DFT results

Calculations on Ba2UO2(PO4)2 [P-1] with r2SCAN yield an RMS atomic displacement (Ba, a axis, 298 K) of 0.093 angstrom, a Ba rms displacement from equilibrium along b, ⟨u_b²⟩^(1/2), at 298 K of 0.102 angstrom, an rms thermal displacement of Ba atoms parallel to c at 298 K of 0.116 angstrom, an RMS atomic displacement (U, a axis, 298 K) of 0.082 angstrom, a U rms displacement from equilibrium along b, ⟨u_b²⟩^(1/2), at 298 K of 0.090 angstrom and an rms thermal displacement of U atoms parallel to c at 298 K of 0.089 angstrom.
With r2SCAN, we obtain for SrAgScSe2S [Cmcm] an RMS atomic displacement (S, a axis, 298 K) of 0.092 angstrom, a S rms displacement from equilibrium along b, ⟨u_b²⟩^(1/2), at 298 K of 0.105 angstrom and an rms thermal displacement of S atoms parallel to c at 298 K of 0.116 angstrom.